Computed values

Formula; Symmetry; System; Theory; Remark; Result
Fe3Co4Ga2; P-3m1; -; LDA; -; "N(E) within ~0.2 eV of EF 0.612 states/eV per atom; spin polarization near the Fermi level -32.91 %; maximum site-projected spin moment 2.631 Bohr magnetons"
Ni3Mg2Ba; P4/mmm, no. 123; -; r²SCAN; -; N(E) within ~0.2 eV of EF 0.773 states/eV per atom
TaNbInC; P-3m1; -; r2SCAN+SOC; -; N(E) within ~0.2 eV of EF 0.417 states/eV per atom
ZnPt2Si; P2_1/m, no. 11; -; r²SCAN; -; N(E) within ~0.2 eV of EF 0.317 states/eV per atom
hafnium ditelluride; P6_3mc, no. 186; -; rev-vdW-DF2; -; N(E) within ~0.2 eV of EF 0.297 states/eV per atom
Fe2Y3B2N3; I4/mmm, no. 139; ferromagnetic order; MS1; -; "N(E) within ~0.2 eV of EF 0.234 states/eV per atom; spin polarization near the Fermi level -10.54 %; maximum site-projected spin moment 1.557 Bohr magnetons"
InBaSiF; P4/nmm, no. 129; -; LDA; -; N(E) within ~0.2 eV of EF 0.117 states/eV per atom
Al2Ni3PdHf2; P3m1, no. 156; uniaxial [11-20] strain of -1.5%, laterally clamped; r²SCAN; -; "N(E) within ~0.2 eV of EF 0.554 states/eV per atom; strain energy 2.874 meV/atom; uniaxial stress (+ tensile, − compressive) -4.157 GPa"
GaNi3; I4/mmm, no. 139; -; AM05; -; "N(E) within ~0.2 eV of EF 1.288 states/eV per atom; average Fermi velocity 1.830 10⁵ m/s"
tungsten; Fd-3m, no. 227; biaxially strained by +2.25% in the (001) plane, cell otherwise fixed; r2SCAN+rVV10; -; N(E) within ~0.2 eV of EF 1.405 states/eV per atom
L12 Cu3Au; Pm-3m, no. 221; +3.6% shear, axes [001] and [110]; PBEsol; -; "N(E) within ~0.2 eV of EF 0.290 states/eV per atom; average Fermi velocity 8.550 10⁵ m/s; strain energy 3.263 meV/atom; stress in shear 2.639 GPa"
Mn2C; P6_3/mmc, no. 194; -; PBEsol; -; "N(E) within ~0.2 eV of EF 0.489 states/eV per atom; Hill shear modulus 240.8 GPa; Young's modulus (Voigt–Reuss–Hill average) 586.3 GPa; second-order elastic constant C11 634.8 GPa; second-order elastic constant C12 182.6 GPa; second-order elastic constant C13 172.1 GPa"
Ni2PdPtMn2; P4/mmm, no. 123; at 6 GPa; vdW-DF-cx; -; "N(E) within ~0.2 eV of EF 1.099 states/eV per atom; spin polarization near the Fermi level -5.38 %; maximum site-projected spin moment 3.411 Bohr magnetons"
Cu7Nb; Fm-3m, no. 225; -; vdW-DF2; doubtful: the run may have ended in a false, metastable or unconverged electronic or spin state; "N(E) within ~0.2 eV of EF 1.009 states/eV per atom; maximum site-projected spin moment 0.000 Bohr magnetons"
Mo5Al3; Imm2, no. 44; -; optB88-vdW; -; N(E) within ~0.2 eV of EF 0.752 states/eV per atom
triniobium aluminide; P4/mmm, no. 123; +1.5% shear, axes [110] and [001]; r²SCAN; -; "N(E) within ~0.2 eV of EF 0.634 states/eV per atom; strain energy 0.597 meV/atom; stress in shear 0.742 GPa"
GaAuSSe; P3m1, no. 156; -; r2SCAN+D3(BJ); -; "N(E) within ~0.2 eV of EF 0.653 states/eV per atom; average Fermi velocity 4.355 10⁵ m/s; Hill shear modulus 6.53 GPa; Young's modulus (Voigt–Reuss–Hill average) 17.57 GPa; second-order elastic constant C11 33.97 GPa; second-order elastic constant C12 -1.95 GPa"
RuTa2C; P6_3/mmc, no. 194; at 15 GPa; HSE06; -; N(E) within ~0.2 eV of EF 0.444 states/eV per atom
Co2PtNi; Amm2; -; PBEsol; doubtful: the average over energy may be far from the value at the Fermi level itself, and can even change the other way; "N(E) within ~0.2 eV of EF 0.977 states/eV per atom; spin polarization near the Fermi level -67.57 %"
IrV5; Cmmm, no. 65; at 4 GPa; r²SCAN; -; N(E) within ~0.2 eV of EF 0.720 states/eV per atom
Fe3GaTl2; P4/mmm; -; MS-PBEl; doubtful; "N(E) within ~0.2 eV of EF 0.850 states/eV per atom; spin polarization near the Fermi level -64.15 %"
ZnTiLa2As2O2; P-4m2, no. 115; constrained to the La2TiZnSb2O2 lattice; vdW-DF-cx; -; N(E) within ~0.2 eV of EF 0.625 states/eV per atom
Mg2Y6N; Fm-3m; -1.6% biaxial strain in the (001) plane; LDA; -; N(E) within ~0.2 eV of EF 1.244 states/eV per atom
SnSi8C; R3m, no. 160; at 6 GPa; GFN1-xTB (tight binding); -; N(E) within ~0.2 eV of EF 0.231 states/eV per atom